First-principles data

1. MoC [P-6m2], Co migration by the interstitial mechanism: HSE06 on r2SCAN geometries (remark: a hybrid on so coarse a k-mesh is unreliable in a metal) magnetic moment of Co at the transition state 1.75 μ_B